Computed values

When the Si(As)–V(As) complex in AsGa (charge +1, spin 1/2, about Cs symmetry, nucleus: As with 4 Ga at 2.45 to 2.48 Å, 2.46 Å from the atom with the most spin, mean of 2 alike) is calculated with DFT-HSE06 (remark: this charge is never the stable one; the isotropic part lacks core polarization; in a test radical the isotropic part was over 25% off the all-electron value), the ⁷⁵As hyperfine principal component A_1 (ordered by increasing magnitude) is 14.2 MHz, the ⁷⁵As A-tensor principal value (second largest in magnitude) is 17.6 MHz and the largest-magnitude principal value of the ⁷⁵As hyperfine tensor is 54.9 MHz.